Calculated properties

Task: estimate the r²SCAN result for orthorhombic NH4GaBr4 (No. 62).
Answer: total magnetic moment per atom 0.00 μ_B/atom

Q: What does r2SCAN+rVV10 give for Be4AlAsSe4 (I-4)?
A: The total magnetic moment per atom is 0.00 μ_B/atom.